Computed values

According to r2SCAN+rVV10, C8H8N6O3 in P-1 has an electron density of states mass of 4.5 m_e, an effective density of conduction states at 300 K of 2.4e+20 per cm³, a distance to the next conduction band of 0.18 eV, a hole mass of 4.4 m_e, a hole density of states mass of 3.8 m_e and an effective density of valence states at 300 K of 1.9e+20 per cm³. At the r2SCAN+rVV10 level, ordered Rb0.25K0.75Br in Cmmm shows an electron density of states mass of 0.38 m_e, an effective density of conduction states at 300 K of 5.9e+18 per cm³, a distance to the next conduction band of 1.10 eV, a hole mass of 3.0 m_e, a hole density of states mass of 5.4 m_e and an effective density of valence states at 300 K of 3.2e+20 per cm³. At the DFT-r2SCAN level, FrRb5F6 in C2/m shows an electron density of states mass of 0.45 m_e, an effective density of conduction states at 300 K of 7.5e+18 per cm³, a distance to the next conduction band of 1.88 eV, a hole mass of 4.7 m_e, a hole density of states mass of 17 m_e and an effective density of valence states at 300 K of 1.8e+21 per cm³. At the r2SCAN+U level, CoMn3O8 in P6_3mc shows an electron density of states mass of 6.7 m_e, an effective density of conduction states at 300 K of 4.3e+20 per cm³, a distance to the next conduction band of its spin of 0.03 eV, a distance to the conduction bottom of the other spin of 0.45 eV, a hole mass of 6.5 m_e and a hole density of states mass of 8.0 m_e.